DFT results

At the r²SCAN+U + SOC level, holes in the valence band of Ge1 O3 Ti1 (space group #87) shows a Seebeck coefficient S at T = 900 K and doping concentration 1e+18 cm⁻³ of 744 uV/K, a Seebeck coefficient S at T = 900 K and doping concentration 1e+19 cm⁻³ of 546 uV/K, a Seebeck coefficient S at T = 900 K and doping concentration 1e+20 cm⁻³ of 353 uV/K and a Seebeck coefficient S at T = 900 K and doping concentration 1e+21 cm⁻³ of 185 uV/K. According to r2SCAN meta-GGA, Sr2ZnZrS5 (space group Cmc21) has a stiffness coefficient c44 of 27.7 GPa, a stiffness coefficient c55 of 35.7 GPa and a stiffness coefficient c66 of 34.8 GPa. At the r²SCAN+U level, Fe1 Li1 O7 P2 (space group #4) shows an energy above the ground-state hull of 0.0 meV per atom and a density of 3.04 g/cm^3. At the r²SCAN+U and HSE06 level, Ag3CoF6 (space group P21/c) shows a static dielectric constant ε_0 of 9.0. According to r2SCAN meta-GGA, KPrO2 (space group R-3m) (at 300 K) has a v_median of heat carriers along the axis of largest κ of 2.3 km s⁻¹ and a median heat-carrier lifetime in the most thermally conductive direction of 5.7 ps. According to r²SCAN+U, double perovskite Ba₂MnMoO₆ (remark: without LO-TO splitting) has a maximum zone-center phonon frequency (no LO-TO splitting) of 775 1/cm. According to r2SCAN meta-GGA, Mo3Al8 (space group C2/m) (at 600 K) has a heat-carrier mean free path (median) of 17 nm, a median v_g (heat carriers) of 4.2 km s⁻¹ and a thermal-conductivity-weighted median phonon lifetime of 3.8 ps. According to r²SCAN and r²SCAN+rVV10, Ga2 Se1 Te2 (space group #9) has an electronic dielectric constant of 9.47, an ε_ion of 3.53, an optical index n of 3.08, a Δn of 0.236, a sub-gap reflectivity R of 0.260 and an α_e of 25.3 Å³ per formula unit. At the r²SCAN + SOC level, BiGaO2S (space group P4mm) shows an intrinsic a-axis conductivity per unit relaxation time (σ_a/τ) at T = 900 K of 0.00023 ×10¹⁸ per Ω m s and a c-axis electrical conductivity per relaxation time σ/τ of the undoped material at 900 K of 0.00013 ×10¹⁸ per Ω m s. At the r2SCAN meta-GGA level, C3 Mo2 Sm2 (space group #12) shows a shortest Mo–C distance of 2.03 Å and a shortest Sm–C distance of 2.53 Å. At the r2SCAN meta-GGA level, YSiO (space group R-3m) shows a computed minimum direct band gap of 1.19 eV. At the r²SCAN+rVV10 level, CuAu-ordered Ga₂SbAs (evaluated at temperature T = 600 K) shows a κ_L along a of 12 W/(m K), a b-axis lattice thermal conductivity of 12 W/(m K) and a κ_lat (c axis) of 11 W/(m K). At the HSE06 hybrid DFT level, Gd3 O24 Y13 (space group #1) shows an electronic dielectric constant of 3.59, an optical index n of 1.89, a Δn of 0.001, a sub-gap reflectivity R of 0.095 and an α_e of 66.7 Å³ per formula unit. At the r2SCAN meta-GGA level, La4 O4 S1 Se2 (space group #38) (evaluated at temperature T = 600 K) shows a frequency at 50% cumulative lattice thermal conductivity of 64 1/cm and a frequency at 90% cumulative lattice thermal conductivity of 335 1/cm. According to r2SCAN meta-GGA, Ge1 Na1 Nd3 S7 (space group #173) has a largest electro-optic tensor element r_ij of 1.01 pm/V, a maximum n³r of 17.0 pm/V and a largest n³r divided by the dielectric constant along the field of 0.92 pm/V. According to r²SCAN+rVV10, Ga1 In1 Mn1 S4 (space group #160) (evaluated at temperature T = 300 K) (remark: metallic, and in good metals electrons carry most of the heat; the lattice part leaves out scattering by electrons, so may be too high) has a κ_L along a of 6.3 W/(m K), a b-axis lattice thermal conductivity of 6.3 W/(m K) and a κ_lat (c axis) of 1.5 W/(m K). According to r2SCAN meta-GGA, 6H-perovskite Ba₃ZnIr₂O₉ has an E_f of -1.94 eV per atom. According to r2SCAN meta-GGA, Co8 Ir1 (space group #139) has a mean vibrational wavenumber of the Co sublattice of 203 1/cm and a mean vibrational wavenumber of the Ir sublattice of 131 1/cm. According to PBEsol + SOC, Ag3 Bi1 Se4 (space group #121) has a superconducting pairing gap of 0.13 meV, a λ_L of 110 nm, a coherence length in the superconducting state of 350 nm, an electronic specific heat coefficient γ including electron-phonon enhancement of 15 mJ/(K² mol of formula units), a total density of states at E_F (spin up + spin down) of 0.50 per eV per atom and a plasma energy ħω_p of 2.4 eV. According to r2SCAN meta-GGA, Hg1 Mg1 S2 (space group #122) has a powder d_eff of 17.4 pm/V, a maximum SHG coefficient d for parallel pump and harmonic polarizations of 23.8 pm/V and a Miller's delta of 0.191 pm/V. At the r²SCAN + SOC level, Ag1 Ba2 Si3 (space group #70) (remark: The undoped crystal's own electrons and holes change the coefficient by 10 μV/K or more up to 10¹⁹ per cm³ at 300 K, up to 10²⁰ at 600 K and up to 10²¹ at 900 K, and the second set's often at heavier doping and lower temperature too. Those values, of which some even have their sign reversed, hang on the gap, and on giving electrons and holes the same relaxation time. r2SCAN usually makes a gap too narrow. HSE06 gives these bands a gap of 0.17 eV) shows a S_undoped(300 K) of -2 uV/K, a S_undoped(600 K) of -52 uV/K and a S_undoped(900 K) of -70 uV/K. According to r²SCAN+rVV10, Ba1 Ge1 P2 (space group #122) (evaluated at temperature T = 300 K) has a heat-carrier mean free path (median) of 23 nm, a median v_g (heat carriers) of 2.3 km s⁻¹ and a thermal-conductivity-weighted median phonon lifetime of 10 ps. According to r2SCAN meta-GGA, Mg2InSbO6 (space group R3) has a P_sp of 74.5 μC cm⁻², a switching energy barrier ΔE (upper limit) of 104 meV per atom, a polar double-well depth (upper bound) of 53.7 meV per atom, an upper bound on the ideal switching field of 70.7 MV/cm and an energy of the nonpolar reference structure relative to the polar phase of 53.7 meV per atom. According to r2SCAN meta-GGA, Nb6 Zn7 (space group #166) has a dω/dP of the highest-frequency phonon of 3.2 cm-1/GPa, a mode Grüneisen parameter of the highest-frequency phonon of 1.74, a lowest Grüneisen parameter among modes from 50 cm-1 upward of 1.4 and a bulk modulus (K) of 162 GPa.